Calculated properties

A Zn atom (bonded to 3 O; to 4 O without the defect; 3.08 Å from the defect) at interstitial H (charge +1; as a hydroxyl; nearest metals Ga at 2.5 Å, In at 2.7 Å, In at 2.7 Å, In at 2.8 Å and Zn at 3.1 Å) in low-density amorphous structure of InGaZnO₄ at 5.53 grams per cubic centimetre was studied in HSE06 on r²SCAN geometries (remark: such values missed their lab check; a learned potential made the glass), where its ⁶⁷Zn C_Q equals 50.2 MHz.